Computed values

An O atom (bonded to 2 In and 1 Zn; 2.92 Å from the defect) at interstitial H (charge +1; as a hydroxyl; nearest metals In at 2.7 Å, Zn at 2.8 Å, In at 2.8 Å, In at 3.1 Å and In at 3.1 Å) in amorphous InGaZnO₄ quenched at 270 K/ps was studied in r2SCAN (remark: not checked against measurements; a learned potential made the glass; includes a lasting rearrangement of the glass; without the cell's charged background, about 0.2 eV higher per unit of positive charge; with the core hole its sign may differ), where its initial-state O 1s core-level shift (CLS) from the mean O binding energy in the defect-free film equals -0.74 eV and its initial-state contribution to the O 1s binding energy shift, referenced to the same atom with no defect present equals 0.08 eV.